First-principles data

Al2SbP [P-4m2] was studied in r2SCAN+rVV10, where its density equals 3.51 g/cm³, its energy above competing phases equals 75 meV/atom and its cohesive energy equals 3.87 eV/atom. tricalcium divanadate (Ca3V2O8) [R-3c] was studied in r²SCAN, where its density equals 3.37 g/cm³ and its cohesive energy equals 6.04 eV/atom. Measurements on Ca3V2O8 (II, trigonal, R3c) find a density of 3.177 g/cm³ (X-ray). Ga3O4F [C2/m] was studied in rev-vdW-DF2, where its formation energy equals -2.06 eV/atom. Ba2La6Ni8Sn15Sb [Pmm2] was studied in r²SCAN, where its density equals 7.47 g/cm³, its energy above competing phases equals 25 meV/atom, its cohesive energy equals 4.30 eV/atom and its states at Fermi level equals 0.45 per eV per atom. Within r²SCAN, Cu17S8 [P-1] is found to have a net magnetic moment of 0.00 μB/atom. Within PBEsol, PdScB3 [P-6m2] is found to have a calculated band gap of 0.00 eV. The (110) surface of GaCuPt6 [Fm-3m] was studied in r²SCAN, where its surface energy equals 1.81 J/m2. Sc3ZrN4 [Pm-3m] was studied in r²SCAN, where its bulk modulus equals 229 GPa. Within r²SCAN, Ti3Sn2O8 [Pbam] is found to have a volume of 18.1 Å³/atom. ZrMg [P4/nmm] was studied in r²SCAN, where its density equals 4.17 g/cm³, its cohesive energy equals 3.72 eV/atom and its states at Fermi level equals 0.591 per eV per atom. Within r2SCAN+rVV10, AuKTe [P6_3/mmc] is found to have a bulk modulus of 34 GPa. potassium tetrasilicate (K2Si4O9) [P-42_1m] was studied in r2SCAN+rVV10, where its calculated band gap equals 4.73 eV. pyrochlore bismuth pyrostannate [Fd-3m] was studied in HSE06, where its calculated band gap equals 3.83 eV. As measured, Bi2Sn2O7 (phase not stated) has an optical gap of 2.75 eV (Tauc plot, hydrothermal powder, UV-vis diffuse reflectance). Within r²SCAN, GaInPd2 [P4/mmm] is found to have a bulk modulus of 138 GPa. Y3Zr2InSn2 [Cmcm] was studied in r²SCAN, where its largest atomic moment equals 0.66 μB, its magnetisation equals 0.00 T, its size of the spin polarisation at Fermi level equals 0.00 % and its lead of parallel spins over the best other order equals -24 meV per magnetic atom. Within r²SCAN, In2La [Imma] is found to have a density of 7.17 g/cm³, an energy above competing phases of -14 meV/atom, a cohesive energy of 3.58 eV/atom and a states at Fermi level of 0.43 per eV per atom. Within r²SCAN, Sn3Zr2Y3 [P6_3/mcm] is found to have a bulk modulus of 83 GPa. Nb3TeBrCl6 [P3m1] was studied in r2SCAN+rVV10, where its formation energy equals -1.47 eV/atom. PtV2C [P6_3/mmc] was studied in r²SCAN, where its shear modulus equals 128 GPa and its Young's modulus equals 330 GPa. The (021) surface of Ir3GeSi2 [Pnma] was studied in r²SCAN, where its surface energy equals 1.80 J/m2. Within r2SCAN+rVV10, NaHf4Cu2Si4As2Te2Cl [I4/mmm] is found to have a formation energy of -0.85 eV/atom. Within r2SCAN+U ΔSCF, scaled to measurement, AlSrLi3O4 [P-1] is found to have an estimated energy of Ce³⁺'s lowest 4f-5d absorption of 2.89 eV. CsCo3O6 [P63/mcm] was studied in r²SCAN, where its formation energy equals -1.38 eV/atom. The (010) surface of Sc2BiSbO8 [Imm2] was studied in band alignment in G0W0 (on r2SCAN's bands) (remark: about 0.5 eV more on a face of like energy), where its ionisation energy by G0W0 equals 8.82 eV and its electron affinity by G0W0 at the most stable face equals 6.68 eV.